Within RPBE//rev-vdW-DF2, the reaction NH3* + O* → NH2* + OH* on Mo(111) is found to have an activation barrier from the separately adsorbed reactants of 0.17 eV. Within rev-vdW-DF2, acac* + NH3* → Hacac* + NH2* on Ru(0001) (Hacac: acetylacetone (enol), acac: acetylacetonate) (remark: this method missed its lab check; a lower minimum lies just before the saddle) is found to have an activation barrier from the separately adsorbed reactants of 1.04 eV.